Computed values

When CmSe2 [P4/nmm] is calculated with HSE, the magnetic moment is 2.3 μB/atom.
We ran GGA-PBEsol on tetragonal UNi₂B₂C [I4/mmm, #139] (ε_[110] = +2.25%, uniaxial) and found that its magnetic moment is 0.0 μB/atom.